| Formula | Space group | Case | Functional | Remark | Result |
|---|---|---|---|---|---|
| monoclinic CoNi$_2$Se$_4$ | C2/m | - | rSCAN | - | density of states within about 0.2 eV of the Fermi energy 0.581 states/eV per atom |
| tetragonal Zr$_2$Ge | P4/nmm | - | HSE12s | - | density of states within about 0.2 eV of the Fermi energy 0.553 states/eV per atom |
| tetragonal Ta$_2$Co$_3$NiSi$_4$ | P$\bar{4}$m2 | lattice parameters set to Hf$_2$Co$_3$NiSi$_4$ values | DFT-LDA | - | density of states within about 0.2 eV of the Fermi energy 0.644 states/eV per atom; electron spin polarization in an energy window around E$_F$ -3.64 %; largest local spin magnetic moment μ$_{spin}$ 0.365 μ_B; E$_{MAE}$ (easy axis > 0) 0.017 meV atom⁻¹; magnetocrystalline anisotropy energy per unit volume (positive values favor an easy axis) 0.212 MJ/m³; atomic orbital magnetic moment (most magnetic element) 0.013 μ_B |
| tetragonal Hf$_2$MnIn | P4/mmm | - | vdW-DF2 | - | density of states within about 0.2 eV of the Fermi energy 0.544 states/eV per atom; average band velocity magnitude at E$_F$ 3.317 10⁵ m/s |
| Ti7Mn2 | C2/m | - | OFR2 | - | density of states within about 0.2 eV of the Fermi energy 0.970 states/eV per atom |
| Sc6AlSn | P4/mmm | +4.5% shear strain between [001] and [100] | r2SCAN-L | - | density of states within about 0.2 eV of the Fermi energy 1.763 states/eV per atom; strain energy E$_s$ 7.458 meV atom⁻¹; shearing stress 2.332 GPa |
| tetragonal NpOSe | P4/nmm | uniaxial strain ∥ [100]: +2.4%, transverse dimensions constant | GGA-PBEsol | doubtful | density of states within about 0.2 eV of the Fermi energy 2.026 states/eV per atom; electron spin polarization in an energy window around E$_F$ 99.59 % |
| RhInCu2 | Pmm2 | - | r2SCAN meta-GGA | - | density of states within about 0.2 eV of the Fermi energy 0.421 states/eV per atom; arithmetic mean of the Voigt and Reuss shear moduli 51.84 GPa; Hill-averaged Young's modulus 138.9 GPa; Poisson's ratio (Hill) 0.340; longitudinal wave velocity of the polycrystalline aggregate 4.644 km/s; transverse acoustic velocity v$_T$ in polycrystalline form 2.288 km/s |
| cubic NbRu$_2$Li | Fm$\bar{3}$m | lattice parameters set to NbRu$_2$Zn values | GGA-PBEsol | - | density of states within about 0.2 eV of the Fermi energy 0.886 states/eV per atom; average band velocity magnitude at E$_F$ 3.652 10⁵ m/s; arithmetic mean of the Voigt and Reuss shear moduli 61.57 GPa; Hill-averaged Young's modulus 164.7 GPa; stiffness matrix element C11 253.2 GPa; stiffness matrix element C12 126.8 GPa |
| NaNi2In2 | C2/m | on the lattice of SrNi2In2 | GGA-PBEsol | - | density of states within about 0.2 eV of the Fermi energy 0.596 states/eV per atom; arithmetic mean of the Voigt and Reuss shear moduli 19.55 GPa; Hill-averaged Young's modulus 50.56 GPa; Poisson's ratio (Hill) 0.293; longitudinal wave velocity of the polycrystalline aggregate 3.358 km/s; transverse acoustic velocity v$_T$ in polycrystalline form 1.817 km/s |
| rhombohedral MgTi$_3$Fe$_4$ | R$\bar{3}$m | - | GGA-PBEsol | - | density of states within about 0.2 eV of the Fermi energy 0.902 states/eV per atom; electron spin polarization in an energy window around E$_F$ -55.99 %; arithmetic mean of the Voigt and Reuss shear moduli 83.32 GPa; Hill-averaged Young's modulus 215.6 GPa; stiffness matrix element C11 281.7 GPa; stiffness matrix element C12 122.5 GPa |
| ReMn2Ga | Fm-3m | - | r2SCAN+rVV10 | doubtful: the average over energy may be far from the value at the Fermi level itself, and can even change the other way | density of states within about 0.2 eV of the Fermi energy 0.515 states/eV per atom |